{"compound": "orthorhombic MgSiO3 perovskite", "system": "As_Mg defect, site fraction 1/8", "method": "HSE", "calculated widest gap near the Fermi level [eV]": 2.669, "calculated gap between filled and empty levels [eV]": 2.382, "net spin moment of the cell [μB]": 1, "largest spin moment on one atom [μB]": 0.287, "expt.": "undoped MgSiO3 (enstatite, Pbca): band gap = 8.8 eV (300 K, normal-incidence specular reflectance)"}
{"compound": "GeS2", "space_group": "P42/nmc", "system": "Pb substituting for Ge, 1 in 18", "method": "r2SCAN+rVV10", "calculated widest gap near the Fermi level [eV]": 1.111, "calculated gap between filled and empty levels [eV]": 1.111, "expt.": "undoped GeS2 (amorphous): optical gap = 3.07 eV"}
{"compound": "In2Si2O7", "space_group": "C2/m", "system": "Ta substituting for In, 1 in 6", "method": "r²SCAN", "calculated widest gap near the Fermi level [eV]": 2.680, "calculated gap between filled and empty levels [eV]": 1.026}
{"compound": "Pb7F12Br2", "space_group": "P-6", "system": "Bi_Pb defect (4-fold site), site fraction 1/14", "method": "DFT-LDA", "remark": "doubtful: the cell's symmetry or starting geometry may have kept it from a lower structure", "calculated widest gap near the Fermi level [eV]": 2.498, "calculated gap between filled and empty levels [eV]": 0.000}